Calculated properties

Task: estimate the DFT (PBEsol) result for randomly placed Mg atoms on Ru sites in RuAl in Pm-3m (6.1 per 100 lattice sites, or 12% of the Ru sites).
Answer: closest Mg···Mg contact 2.98 Å, shortest Mg–Ru distance 2.78 Å, shortest Mg–Al distance 2.59 Å, closest Ru···Ru contact 2.86 Å, shortest Ru–Al distance 2.44 Å and closest Al···Al contact 2.66 Å